vdW-DF2 run on MeCpH adsorbed on bare Cu(111), 1.14 intact molecules per nm² (remark: the same calculation in r2SCAN+rVV10 missed its lab check) finished: adsorption energy (negative if bound) = -0.52 eV
HSE06-D3//r2SCAN+rVV10 run on SiH3Cl(ads) on a-SiO2, OH site density 4.1 /nm², 0.69 intact molecules per nm² (remark: the same calculation in r2SCAN+rVV10 missed its lab check; one small patch, and a learned potential made the glass; the surface is metastable, as it has a lower form) finished: adsorption energy (negative if bound) = -0.64 eV
optB88-vdW//rev-vdW-DF2 run on Al(N(CH3)2)2(acac) adsorbed on Al/Sc-terminated Al3Sc(111), acac: acetylacetonate (remark: the same calculation in rev-vdW-DF2 missed its lab check) finished: adsorption energy E_ads (negative = bound) = -2.15 eV, E_form (ref. Al(s), CH4(g), H2O(g), NH3(g), H2(g)) = 4.17 eV
r2SCAN+rVV10//rev-vdW-DF2 run on NH3 adsorbed on Mo(110) precovered with 10.7 F per nm², 1.12 nm² cell (remark: the same calculation in rev-vdW-DF2 missed its lab check on clean surfaces; the layer has a lower arrangement that the search missed) finished: adsorption energy E_ads (negative = bound) = -1.34 eV, E_ads − E_ads(clean surface), positive if weaker = -0.13 eV